We ran DFT-HSE06 on Br3ClHgRb2 (space group Cm, #8) and found that its formation energy is -1.4 eV/atom. When PSb3Sn2Zn2 (space group C2, #5) is calculated with optB88-vdW (remark: doubtful: it includes the strain energy of another functional's geometry), the formation energy is -0.1 eV/atom. We ran AM05 on Si4TaZr3 (space group Pm, #6) (remark: doubtful: it includes the strain energy of another functional's geometry) and found that its formation energy is -0.9 eV/atom. When CLaMo2Sn2 (space group P4/mmm, #123) is calculated with DFT-PBEsol, the formation energy is -0.2 eV/atom. We ran DFT (LDA) on AlB4Sc (space group P6/mmm, #191) ((1+1) SL) (remark: doubtful: it includes the strain energy of another functional's geometry) and found that its formation energy is -0.5 eV/atom. When Ta4NbMo7 (space group I4/mmm) is calculated with SevenNet-0 (machine-learned potential), the formation energy is -0.2 eV/atom. We ran DFT-HSE06 on AlPd2 (space group C2/m, #12) and found that its formation energy is -0.9 eV/atom. We ran PET-OMat-S (machine-learned potential) on Cu5Y (space group F-43m, #216) and found that its formation energy is -0.2 eV/atom.